Task: estimate the PBE+D3 result for ClH2LiO (space group Cmcm).
Answer: average electron effective mass 0.47 mₑ

Task: estimate the PBE result for MgZn4O5 (space group Cm) (+1% biaxial strain in the (100) plane).
Answer: average electron effective mass 0.18 mₑ

Q: What does SCAN give for HfO6Pb2Sn (space group I4mm)?
A: The average electron effective mass is 0.33 mₑ.

Q: What does RPBE give for Ca2O6SbTa (space group I4/m)?
A: The average electron effective mass is 0.54 mₑ.

Task: estimate the r2SCAN result for HgSO4 (space group F-43m).
Answer: average electron effective mass 0.48 mₑ

Task: estimate the r2SCAN result for Bi4LaMg4Na (space group P2/m).
Answer: average electron effective mass 0.29 mₑ

Q: What does PBEsol give for Cd5S5SeZn (space group P2) (uniaxially strained by -1.5% along [001])?
A: The average electron effective mass is 0.11 mₑ.

Q: What does PBE give for AuCl3K2 (space group P-3m1)?
A: The average electron effective mass is 0.56 mₑ.

Task: estimate the LDA result for Mg2AsF (space group R3m).
Answer: average electron effective mass 0.12 mₑ

Task: estimate the PBE result for Sn3SiO8 (space group Cmmm).
Answer: average electron effective mass 0.21 mₑ

Q: What does LDA give for ordered Mg0.5Zn0.5O (space group Pmc21)?
A: The average electron effective mass is 0.27 mₑ.

Q: What does r2SCAN give for C2O6Sn (space group C222)?
A: The average electron effective mass is 0.66 mₑ.